Within GGA-PBEsol, the P-doped Σ5 (310)[001] symmetric tilt grain boundary in bcc W (solute coverage 1.26 atoms/nm²) (remark: the same calculation in r2SCAN missed its lab check) is found to have a segregation energy from its most stable site in bulk W (negative if bound) (most stable site) of -2.54 eV.